Calculated properties

DFT-HSE06 gives Cd on Ga's site next to Mn on Ga's site in wurtzite GaN (P63mc) (charge -1, spin 2, about Cs symmetry, nucleus: Mn with 4 N at 1.87 to 2.01 Å, part of the defect and with the most spin) (remark: transition-metal guests' couplings missed their lab check; the orbital term is left out, and may be large) an isotropic ⁵⁵Mn hyperfine coupling a of -101 MHz and an axial ⁵⁵Mn hyperfine coupling b (A∥ = a + 2b) of -19.9 MHz.